Calculated properties

crystal; symmetry; system; theory; surface energy per unit area [J/m2]
molybdenite (molybdenum disulfide); P63/mmc, No. 194; (0001) facet; r2SCAN+D4; 0.15
hexagonal Li2CaCu3; P6/mmm, No. 191; (10-10) facet; r2SCAN; 0.67
Th3Sn; Pm-3m; (211) surface; PBE; 1.15
tetragonal LiMgTa4O12; I41md, No. 109; (1 0 1) facet; r2SCAN; 1.01
tetragonal TbNi2Si2; I4/mmm, No. 139; (0 0 1) facet, no spin; r2SCAN; 1.88
orthorhombic TiSiSe; Pnma, No. 62; (1 0 2) facet; r2SCAN+rVV10; 1.13
trigonal BP (boron phosphide); P3m1, No. 156; (01-11) facet; r2SCAN; 2.31
tetragonal Sr3Zr2O7; I4/mmm, No. 139; (1 1 0) facet; r2SCAN; 1.03
tetragonal BaLaBi; I4/mmm, No. 139; (0 0 1) facet; PBE; 0.24
cubic YAuPb; F-43m, No. 216; (1 0 0) facet, another cut; r2SCAN+rVV10; 1.42
orthorhombic BaThO3 (barium thorate); Pnma, No. 62; (1 0 0) facet; r2SCAN+rVV10; 1.15
LaIr2B2; Fddd; (111) surface; PBE; 1.34
tetragonal LaIrP; I41md, No. 109; (1 0 3) facet; PBE; 1.09
DyIrSi3; I4mm; (102) surface; r2SCAN; 1.53
cubic Cu3TaTe4 (copper tantalum telluride); P-43m, No. 215; (1 1 0) facet; r2SCAN+D4; 0.66
orthorhombic Li2BaI4; Cccm, No. 66; (1 1 1) facet; r2SCAN+rVV10; 0.22